Computed values

compound & symmetry & theory & calculated band gap E$_g$ [eV] \\
\hline
Rb2OsBr4F2 & C2/m & HSE06 & 2.2 \\